Task: estimate the DFT-r2SCAN result for Mg5PdPt4 [P4/mmm].
Answer: volume-specific absorption cross-section σ_abs/V of a small sphere in H₂O (400–700 nm) 19 μm²/μm³ and volume-specific absorption cross-section σ_abs/V of a small sphere in H₂O (700–1350 nm) 4.3 μm²/μm³

Q: What does DFT-r2SCAN give for Ca3Pt9GeB2 [P-3m1]?
A: The volume-specific absorption cross-section σ_abs/V of a small sphere in H₂O (400–700 nm) is 17 μm²/μm³ and the volume-specific absorption cross-section σ_abs/V of a small sphere in H₂O (700–1350 nm) is 4.7 μm²/μm³.

Task: estimate the DFT-r2SCAN result for TiIrZn [Cmcm].
Answer: volume-specific absorption cross-section σ_abs/V of a small sphere in H₂O (400–700 nm) 11 μm²/μm³ and volume-specific absorption cross-section σ_abs/V of a small sphere in H₂O (700–1350 nm) 6.1 μm²/μm³

Q: What does DFT-r2SCAN give for NbNiAu [P-6m2]?
A: The volume-specific absorption cross-section σ_abs/V of a small sphere in H₂O (400–700 nm) is 8.0 μm²/μm³ and the volume-specific absorption cross-section σ_abs/V of a small sphere in H₂O (700–1350 nm) is 4.7 μm²/μm³.

Q: What does DFT-r2SCAN give for MgMn2RuC [P4/mmm]?
A: The volume-specific absorption cross-section σ_abs/V of a small sphere in H₂O (400–700 nm) is 16 μm²/μm³ and the volume-specific absorption cross-section σ_abs/V of a small sphere in H₂O (700–1350 nm) is 5.6 μm²/μm³.

Task: estimate the DFT-r2SCAN result for ScTiNi [Pnma].
Answer: volume-specific absorption cross-section σ_abs/V of a small sphere in H₂O (400–700 nm) 13 μm²/μm³ and volume-specific absorption cross-section σ_abs/V of a small sphere in H₂O (700–1350 nm) 4.9 μm²/μm³

Task: estimate the DFT-r2SCAN result for Ni6ZnGa [P4/mmm].
Answer: volume-specific absorption cross-section σ_abs/V of a small sphere in H₂O (400–700 nm) 18 μm²/μm³ and volume-specific absorption cross-section σ_abs/V of a small sphere in H₂O (700–1350 nm) 3.3 μm²/μm³

Task: estimate the DFT-r2SCAN result for BaIrAl3 [Pm-3m].
Answer: volume-specific absorption cross-section σ_abs/V of a small sphere in H₂O (400–700 nm) 9.3 μm²/μm³ and volume-specific absorption cross-section σ_abs/V of a small sphere in H₂O (700–1350 nm) 5.5 μm²/μm³

Task: estimate the DFT-r2SCAN result for Ca2Ni3ZnGe4 [P-4m2].
Answer: volume-specific absorption cross-section σ_abs/V of a small sphere in H₂O (400–700 nm) 26 μm²/μm³ and volume-specific absorption cross-section σ_abs/V of a small sphere in H₂O (700–1350 nm) 5.8 μm²/μm³

Q: What does DFT-r2SCAN give for Ta14WMo [P4/mmm]?
A: The volume-specific absorption cross-section σ_abs/V of a small sphere in H₂O (400–700 nm) is 16 μm²/μm³ and the volume-specific absorption cross-section σ_abs/V of a small sphere in H₂O (700–1350 nm) is 5.2 μm²/μm³.

Q: What does r2SCAN+rVV10 give for RuSb2Te [Immm]?
A: The volume-specific absorption cross-section σ_abs/V of a small sphere in H₂O (400–700 nm) is 6.7 μm²/μm³ and the volume-specific absorption cross-section σ_abs/V of a small sphere in H₂O (700–1350 nm) is 1.9 μm²/μm³.

Q: What does DFT-r2SCAN give for Sr3PtP4 [Immm]?
A: The volume-specific absorption cross-section σ_abs/V of a small sphere in H₂O (400–700 nm) is 9.4 μm²/μm³ and the volume-specific absorption cross-section σ_abs/V of a small sphere in H₂O (700–1350 nm) is 2.8 μm²/μm³.

Task: estimate the DFT-r2SCAN result for SrPdGa [P-6m2].
Answer: volume-specific absorption cross-section σ_abs/V of a small sphere in H₂O (400–700 nm) 33 μm²/μm³ and volume-specific absorption cross-section σ_abs/V of a small sphere in H₂O (700–1350 nm) 10 μm²/μm³

Q: What does DFT-r2SCAN give for V6AlAs [Pm-3]?
A: The volume-specific absorption cross-section σ_abs/V of a small sphere in H₂O (400–700 nm) is 10 μm²/μm³ and the volume-specific absorption cross-section σ_abs/V of a small sphere in H₂O (700–1350 nm) is 3.6 μm²/μm³.

Task: estimate the DFT-r2SCAN result for ZrTiInAl [P4mm].
Answer: volume-specific absorption cross-section σ_abs/V of a small sphere in H₂O (400–700 nm) 15 μm²/μm³ and volume-specific absorption cross-section σ_abs/V of a small sphere in H₂O (700–1350 nm) 6.3 μm²/μm³

Q: What does DFT-r2SCAN give for Mg2ZrIn4 [I4/mmm]?
A: The volume-specific absorption cross-section σ_abs/V of a small sphere in H₂O (400–700 nm) is 12 μm²/μm³ and the volume-specific absorption cross-section σ_abs/V of a small sphere in H₂O (700–1350 nm) is 4.1 μm²/μm³.